First-principles data

tetragonal GaAl₂InN₄ (I-42m); DFT-PBEsol; crystallographic density Dx: 5.182 g cm⁻³; mean nearest-neighbor separation: 1.944 Å; a: 4.568 Å; cell length c: 9.046 Å; average distance from the In site to its 4 nearest neighbors: 2.132 Å
tetragonal Al₃Ag (P4/mmm); DFT-PBEsol; crystallographic density Dx: 4.822 g cm⁻³; mean nearest-neighbor separation: 2.818 Å; a: 2.857 Å; cell length c: 7.963 Å; average distance from the Al site to its 12 nearest neighbors: 2.851 Å
gamma-TiAl; DFT-PBEsol; crystallographic density Dx: 3.942 g cm⁻³; mean nearest-neighbor separation: 2.794 Å; average nearest-neighbor distance around Al (CN = 12): 2.815 Å; average nearest-neighbor distance around Ti (CN = 12): 2.815 Å [experimental value: TiAl (γ, P4/mmm): density = 3.83 g/cm³]
rocksalt RbI (Fm-3m); DFT-PBEsol; crystallographic density Dx: 3.626 g cm⁻³; mean nearest-neighbor separation: 3.650 Å; a: 7.300 Å; average distance from the I site to its 6 nearest neighbors: 3.650 Å [experimental value: density = 3.55 g/cm³ (NaCl type), a = 7.32 Å (rocksalt)]